DFT results

Q: What does r2SCAN+rVV10 give for SnAg$_{2}$Te$_{3}$ (Imm2)?
A: The avg. Bader vol. (Ag) is 25.3 Å³, the avg. Bader vol. (Sn) is 27.1 Å³ and the avg. Bader vol. (Te) is 39.9 Å³.

Q: What does r2SCAN+rVV10 give for C$_{18}$H$_{16}$IS$_{8}$ (P$\bar{1}$)?
A: The density of states at the Fermi level is 0.11 per eV per atom.

Task: estimate the r2SCAN result for Ga$_{3}$Ag$_{3}$Mg (R$\bar{3}$).
Answer: color coordinate L* 83, a* value -3, b* value -5 and C* value in CIELAB color space 6

Q: What does r2SCAN give for Al$_{2}$NiTa$_{3}$N (Fd$\bar{3}$m)?
A: The density of states at the Fermi level is 0.42 per eV per atom.

Q: What does r2SCAN give for AlZn$_{2}$Au$_{2}$ (Cmc2$_{1}$)?
A: The real part of the dielectric constant at a wavelength of 633 nm is -11 and the imaginary dielectric function ε$_{2}$(633 nm) is 19.

Q: What does r2SCAN give for IrRuCoW (Pmmm)?
A: The magnitude of the spin contribution to the cobalt magnetic moment in the presence of SOC is 1.04 μ_B.

Task: estimate the r2SCAN+U result for V$_{2}$NbTaO$_{6}$ (R3).
Answer: m$_{e}$* 3.90 m₀

Q: What does r2SCAN give for NaAgTc2O8 (P-3m1)?
A: The nearest-neighbour Tc–O distance is 1.70 angstrom, the nearest-neighbour Ag–O distance is 2.38 angstrom and the nearest-neighbour Na–O distance is 2.48 angstrom.

Q: What does HSE06 give for Pd$_{2}$KF$_{5}$ (Pnma)?
A: The computed band gap is 2.74 eV.

Q: What does r2SCAN give for Sr7Al13 (P-3m1)?
A: The bulk modulus B is 47 GPa.

Task: estimate the r2SCAN result for ZnCaSrGe (F$\bar{4}$3m).
Answer: density of states at the Fermi level 0.068 per eV per atom

Q: What does r2SCAN give for Au$_{6}$Mg$_{5}$Sc (Immm)?
A: The ω$_{p}$ is 6.08 eV, the rms Fermi velocity ⟨v_F²⟩^(1/2) is 8.55 ×10⁵ m/s, the ρλ is 12.2 ×10⁻¹⁶ Ω m², the lowest Drude plasma frequency is 5.53 eV, the plasma frequency along the direction where it is highest is 6.50 eV and the ρλ product along the best axis is 11.0 ×10⁻¹⁶ Ω m².

Task: estimate the r2SCAN result for PtMoTiHf (F$\bar{4}$3m).
Answer: nearest-neighbour Hf–Mo distance 2.78 angstrom, nearest-neighbour Hf–Pt distance 2.78 angstrom and nearest-neighbour Ti–Mo distance 2.78 angstrom

Task: estimate the r2SCAN result for In$_{2}$LaBa (P4/mmm).
Answer: R(450 nm) 55 %, R(550 nm) 64 %, R(633 nm) 63 % and R(650 nm) 63 %

Q: What does r2SCAN give for YBaKB$_{6}$O$_{12}$ (R3)?
A: The m* of holes parallel to the (001) plane is 6.9 m₀ and the c-axis hole effective mass is 39 m₀.

Q: What does r2SCAN give for CoNb (Cmcm)?
A: The formation energy from the elements is -0.06 eV/atom.